Computed values

non-crystalline InGaZnO4 formed by cooling at 270 kelvin per picosecond, O atom (bonded to 2 In and 1 Zn; 3.76 Å from the defect) at interstitial H (charge -1; as a hydroxyl; nearest metals Ga at 2.3 Å, Ga at 2.6 Å, In at 2.9 Å, Ga at 2.9 Å and Zn at 3.0 Å) | HSE06 on r2SCAN geometries (remark: such values missed their lab check; a learned potential made the glass; metals trap two of the electrons, and in HSE06 such forms are almost never as stable as charge +1; includes a lasting rearrangement of the glass) | ¹⁷O NMR quadrupolar coupling parameter C_Q: 5.94 MHz